First-principles data

reaction Si3H8* → SiH3SiH2* + SiH3* on Si-terminated PtSi(011) (axes b < a < c) precovered with 4.4 PF3 per nm², cell cross-section 1.58 nm^2 by optB88-vdW//rev-vdW-DF2 (remark: the same calculation in rev-vdW-DF2 missed its lab check on clean surfaces' barriers; the surface itself rearranges; the layer rearranges into a higher form than its reference, and a lower one may exist; an adsorbed state may be short-lived; the layer rearranges into a lower form than its reference; the layer has a lower arrangement that the search missed; the search may have missed a lower arrangement of the layer; only an estimate, as no saddle converged) => reverse activation barrier from the separately adsorbed products 0.90 eV
reaction HCOOH* → HCO* + OH* on Ru(10-15) precovered with 2.4 Me-amd per nm², 1.69 nm² cell, Me-amd: N,N'-dimethylacetamidinate by optB88-vdW//rev-vdW-DF2 (remark: the same calculation in rev-vdW-DF2 missed its lab check on clean surfaces' barriers; an adsorbed state may be short-lived) => reverse activation barrier from the separately adsorbed products 1.08 eV
the reaction MoO2* → MoO* + O* on Mo(110) precovered with 7.1 C per nm², 1.12 nm² cell by RPBE//rev-vdW-DF2 (remark: the surface itself rearranges; the layer rearranges into a higher form than its reference, and a lower one may exist; the layer rearranges into a lower form than its reference; the layer has a lower arrangement that the search missed; the search may have missed a lower arrangement of the layer; may include a further rebuilding of the surface) => reverse activation barrier from the separately adsorbed products 1.81 eV
surface reaction CH3OH_ads → CH2OH_ads + H_ads on Ir(211) with 9.1 × 10¹⁴ cm⁻² of preadsorbed CO, cell cross-section 1.09 nm^2 by r²SCAN+rVV10//rev-vdW-DF2 (remark: the same calculation in rev-vdW-DF2 missed its lab check on clean surfaces' barriers; the layer rearranges into a higher form than its reference, and a lower one may exist) => reverse activation barrier from the separately adsorbed products 0.72 eV
MoO2* → MoO* + O* on Si-terminated Mo3Si(110) with 14.8 Si/nm² preadsorbed, cell cross-section 1.35 nm^2 by rev-vdW-DF2 (remark: this method missed its lab check on clean surfaces' barriers; the surface itself rearranges; an adsorbed state may be short-lived; the layer has a lower arrangement that the search missed; the saddle has no imaginary mode on a rigid slab; a lower path, on which other bonds change too, may exist; the barrier may be too low, as DFT didn't follow the whole path) => reverse activation barrier from the separately adsorbed products 1.49 eV
surface reaction Si3H8(ads) → SiH3SiHSiH3(ads) + H(ads) on Co/Si-terminated CoSi(100) initially covered with CH2CHCH2 at 3.4 per nm², cell cross-section 1.17 nm^2 by optB88-vdW//rev-vdW-DF2 (remark: the same calculation in rev-vdW-DF2 missed its lab check on clean surfaces' barriers; the layer rearranges into a higher form than its reference, and a lower one may exist) => reverse activation barrier from the separately adsorbed products 0.28 eV, energy of the transition state relative to the gas-phase reactant -0.98 eV
reaction Si2H6* → 2 SiH3* on Si-terminated C54-TiSi2(111) precovered with 5.9 I per nm², cell cross-section 1.36 nm^2 by rev-vdW-DF2 (remark: this method missed its lab check on clean surfaces' barriers; the surface itself rearranges; the layer has a lower arrangement that the search missed; the saddle has no imaginary mode on a rigid slab; the layer rearranges into a higher form than its reference, and a lower one may exist) => reverse activation barrier from the separately adsorbed products 1.74 eV
the reaction NiCl2* → NiCl* + Cl* on Al/Ni-terminated NiAl(110) precovered with 12.8 H per nm², 0.94 nm² cell by RPBE//rev-vdW-DF2 (remark: the barrier may be too high, as the path starts above the reactants' lowest state; the saddle has no imaginary mode on a rigid slab; the layer rearranges into a higher form than its reference, and a lower one may exist) => reverse activation barrier from the separately adsorbed products 0.56 eV, energy of the transition state relative to the gas-phase reactant -1.41 eV, energy of the transition state less that on the clean surface, both relative to the gas 0.22 eV
CH3CH2OH* → CH3CH2O* + H* on acac-precovered Rh(111) (1.9 acac/nm²), 1.57 nm² cell, acac: acetylacetonate by RPBE//rev-vdW-DF2 (remark: the barrier may be too high, as the path starts above the reactants' lowest state) => reverse activation barrier from the separately adsorbed products 0.81 eV
Si2H6* → SiH3SiH2* + H* on I-precovered, Si-terminated tetragonal MoSi2(112) (5.6 I/nm²), cell cross-section 1.24 nm^2 by rev-vdW-DF2 (remark: this method missed its lab check on clean surfaces' barriers; the surface itself rearranges; the layer rearranges into a higher form than its reference, and a lower one may exist; the barrier may be far too high, as the path may not begin at the reactant's lowest pose; the search may have missed a lower arrangement of the layer) => reverse activation barrier from the separately adsorbed products 0.80 eV
reaction Ru(chd)(CO)* → Ru(chd)* + CO* on Ru/Si-terminated CsCl-type RuSi(110) precovered with 14.4 Si per nm², 0.97 nm² cell, chd: 1,3-cyclohexadiene by r²SCAN+rVV10//rev-vdW-DF2 (remark: the same calculation in rev-vdW-DF2 missed its lab check on clean surfaces' barriers; the surface itself rearranges; an adsorbed state may be short-lived; the saddle has no imaginary mode on a rigid slab) => reverse activation barrier from the separately adsorbed products 0.86 eV